| Crystal | Case | Functional | Remark | Energy ΔE relative to a phase-separated mixture of 0.5 MgO (B1) and 0.5 BeO (B4) [meV per formula unit] |
|---|---|---|---|---|
| cell of 16 MgO formula units in the NaCl structure with 8 Be substituting for Mg | one quasi-random cell, stress-free | DFT-PBEsol | not checked against measurements; the rock-salt cell is probably only metastable | 461.5 |